| compound | functional | remark | valence band lineup (bottom layer measured from the top layer) [eV] |
|---|---|---|---|
| ZrSSe on MoSe2 | r²SCAN+rVV10 with HSE06 band edges | this method failed a lab check: barrier for holes | 0.657 |
| Mo0.75W0.25Te2 on PtSTe | r²SCAN+rVV10 with HSE06 band edges | this method failed a lab check: barrier for holes | 0.0793 |